DFT-HSE06 gives polar Pca2₁ ZrO₂ containing Pb on 6.25% of cation sites together with compensating O-site vacancies on 3.12% of O sites (cell and ions relaxed to zero stress, single Zr₃₀Pb₂O₆₂ SQS cell, single-domain state, 1 along the long axis, 3 along P measured from the fluorite phase) (remark: not checked against measurements) a d33 of -1.1 pm/V, a d31 of -4.7 pm/V, a d32 of -3.8 pm/V, a d15 of -4.6 pm/V, a d24 of 7.0 pm/V and an effective piezoelectric coefficient d33,f of a clamped film along c of -3.45 pm/V.
DFT-HSE06 predicts that w-Al₀.₈₃Sc₀.₁₇N:Ga with Ga at 50% of cation sites (fully relaxed, single Ga₂₄Al₁₆Sc₈N₄₈ SQS, single domain) (remark: the same calculation in r2SCAN+rVV10 missed its lab check) has a d33 of 6.7 pm/V, a d31 of -2.8 pm/V, a d15 of -3.1 pm/V and an effective piezoelectric coefficient d33,f of a clamped film along c of 4.54 pm/V.